First-principles data

PET-OMAD-S (machine-learned potential) run on In2Ga5Sb7 (space group R3m, no. 160) finished: shear modulus (Hill average) = 23.32 GPa, Young's modulus (Hill average) = 59.66 GPa, elastic constant C11 = 80.59 GPa, elastic constant C12 = 28.56 GPa, elastic constant C13 = 24.35 GPa, elastic constant C33 = 89.47 GPa
r²SCAN run on MgZn3O4 (space group P-43m, no. 215), external pressure of 4 GPa finished: mean lattice thermal conductivity at 300 K = 32.22 W/(m K), mean lattice thermal conductivity at 300 K with a single isotope of each element = 35.47 W/(m K)